Calculated properties

AuZr5Sb3 (P6_3/mcm), 197Au Mössbauer resonance; DFT (r2SCAN); quadrupole splitting (Au): 0.41 mm/s; field gradient Vzz (Au): 3.86 ×10²¹ V/m²; field gradient's asymmetry (Au): 0.00
Ga2AuY2 (C2/m), 197Au Mössbauer resonance; DFT (r2SCAN); quadrupole splitting (Au): 2.39 mm/s; field gradient Vzz (Au): 22.4 ×10²¹ V/m²; field gradient's asymmetry (Au): 0.17
Zr4IrPd (P4/mcc), 193Ir Mössbauer spectrum; DFT (r2SCAN); quadrupole splitting (Ir): -3.34 mm/s; field gradient Vzz (Ir): -21.7 ×10²¹ V/m²; field gradient's asymmetry (Ir): 0.00
In4AuPt (P4/mmm), 197Au Mössbauer resonance; DFT (r2SCAN); quadrupole splitting (Au): -0.14 mm/s; field gradient Vzz (Au): -1.29 ×10²¹ V/m²; field gradient's asymmetry (Au): 0.00
AuCuIr (P4/nmm), 197Au Mössbauer resonance; DFT (r2SCAN); quadrupole splitting (Au): 0.87 mm/s; field gradient Vzz (Au): 8.23 ×10²¹ V/m²; field gradient's asymmetry (Au): 0.00
Zn2IrSr2 (C2/m), 193Ir Mössbauer resonance; DFT (r2SCAN); quadrupole splitting (Ir): 2.17 mm/s; field gradient Vzz (Ir): 13.2 ×10²¹ V/m²; field gradient's asymmetry (Ir): 0.65
CuIr2Mg3 (Cmmm), 193Ir Mössbauer resonance; DFT (r2SCAN); quadrupole splitting (Ir): -0.74 mm/s; field gradient Vzz (Ir): -4.78 ×10²¹ V/m²; field gradient's asymmetry (Ir): 0.24
Au2SrSiSe4 (I222), 197Au Mössbauer resonance; r²SCAN+rVV10; quadrupole splitting (Au): -4.18 mm/s; field gradient Vzz (Au): -39.5 ×10²¹ V/m²; field gradient's asymmetry (Au): 0.01
AuSr2P2 (C2/m), 197Au Mössbauer resonance; r²SCAN+rVV10; quadrupole splitting (Au): 5.46 mm/s; field gradient Vzz (Au): 51.3 ×10²¹ V/m²; field gradient's asymmetry (Au): 0.14
Gd2Au (Pnma), 197Au Mössbauer spectrum; DFT (r2SCAN); quadrupole splitting (Au): -1.65 mm/s; field gradient Vzz (Au): -15.0 ×10²¹ V/m²; field gradient's asymmetry (Au): 0.48
In3Au2Y3 (P-62m), 197Au Mössbauer resonance; DFT (r2SCAN); quadrupole splitting (Au): 0.96 mm/s; field gradient Vzz (Au): 9.02 ×10²¹ V/m²; field gradient's asymmetry (Au): 0.00
Ag2Ir2Y5 (Cmce), 193Ir Mössbauer resonance; DFT (r2SCAN); quadrupole splitting (Ir): -2.58 mm/s; field gradient Vzz (Ir): -15.0 ×10²¹ V/m²; field gradient's asymmetry (Ir): 0.85
Y4IrSe2S (Imma), 193Ir Mössbauer spectrum; DFT (r2SCAN); quadrupole splitting (Ir): -4.15 mm/s; field gradient Vzz (Ir): -26.9 ×10²¹ V/m²; field gradient's asymmetry (Ir): 0.04
IrNi5Se12 (C2/m), 193Ir Mössbauer resonance; r²SCAN+rVV10; quadrupole splitting (Ir): 1.94 mm/s; field gradient Vzz (Ir): 12.6 ×10²¹ V/m²; field gradient's asymmetry (Ir): 0.01
Ba2Pt4AuAs3 (P-4m2), 197Au Mössbauer spectrum; DFT (r2SCAN); quadrupole splitting (Au): 1.02 mm/s; field gradient Vzz (Au): 9.66 ×10²¹ V/m²; field gradient's asymmetry (Au): 0.00
In2AuBa2 (Amm2), 197Au Mössbauer resonance; DFT (r2SCAN); quadrupole splitting (Au): 3.91 mm/s; field gradient Vzz (Au): 36.3 ×10²¹ V/m²; field gradient's asymmetry (Au): 0.30
AuIr2La6Te3 (C2/m), 197Au Mössbauer resonance; r²SCAN+rVV10; quadrupole splitting (Au): 0.69 mm/s; field gradient Vzz (Au): 6.18 ×10²¹ V/m²; field gradient's asymmetry (Au): 0.55
Al4Ir2RhTi (R-3m), 193Ir Mössbauer resonance; DFT (r2SCAN); quadrupole splitting (Ir): 0.28 mm/s; field gradient Vzz (Ir): 1.75 ×10²¹ V/m²; field gradient's asymmetry (Ir): 0.52
BiInIrO6 (P-31c), 193Ir Mössbauer spectrum; DFT (r2SCAN); quadrupole splitting (Ir): 0.78 mm/s; field gradient Vzz (Ir): 4.96 ×10²¹ V/m²; field gradient's asymmetry (Ir): 0.32
Au2BaF8 (I422), 197Au Mössbauer resonance; DFT (r2SCAN); quadrupole splitting (Au): -2.22 mm/s; field gradient Vzz (Au): -20.9 ×10²¹ V/m²; field gradient's asymmetry (Au): 0.00
IrIn2O6 (P4_2/mnm), 193Ir Mössbauer resonance; DFT (r2SCAN); quadrupole splitting (Ir): -6.25 mm/s; field gradient Vzz (Ir): -38.7 ×10²¹ V/m²
AuAgCs4P2 (C2/m), 197Au Mössbauer resonance; r²SCAN+rVV10; quadrupole splitting (Au): -6.32 mm/s; field gradient Vzz (Au): -59.6 ×10²¹ V/m²; field gradient's asymmetry (Au): 0.00
Au2Ti5C3 (R-3m), 197Au Mössbauer resonance; DFT (r2SCAN); quadrupole splitting (Au): -3.45 mm/s; field gradient Vzz (Au): -32.5 ×10²¹ V/m²; field gradient's asymmetry (Au): 0.00
In5IrNa (P4/mmm), 193Ir Mössbauer resonance; DFT (r2SCAN); quadrupole splitting (Ir): 0.34 mm/s; field gradient Vzz (Ir): 2.20 ×10²¹ V/m²; field gradient's asymmetry (Ir): 0.00